SiTa (I-4m2) / DFT-LDA / density of states within about 0.2 eV of the Fermi level 0.506 states/eV per atom